Simulation summary

compound; symmetry; case; method; result
(1 0 0) CdHgZnS₃ surface; P2₁; 18.1 Å film; HSE; CBM depth below vacuum 4.3 eV
(10-10) Mg₃Sc₃Pd₂Au surface; P-62m; 18.7 Å film; PET-OMat-S (machine-learned potential); surface formation energy 1.0 J/m2